* Sr2NdTaO6 (strontium neodymium tantalum oxide) (space group P21/c): HSE06 (remark: 4f levels left out) theoretical minimum direct band gap 5.44 eV
* ZnBeS2 (zinc beryllium sulfide) (space group P41212): HSE06 theoretical minimum direct band gap 4.61 eV
* boron subphosphide (space group R-3m): HSE06+D3 theoretical minimum direct band gap 3.49 eV, density ρ 2.68 g/cm^3; vs measured: density 2.6 g/cm³ (rhombohedral)
* Sr3SnO (strontium tin oxide) (space group P63/mmc): HSE06 theoretical minimum direct band gap 1.33 eV, theoretical Eg (with SOC) 1.12 eV